DFT results

formula & symmetry & theory & e-ph coupling constant & electronic mean free path ℓ at 300 K [nm] \\
\hline
Sr$_{2}$CuZn & Amm2, #38 & r2SCAN & 0.277 & 9.912 \\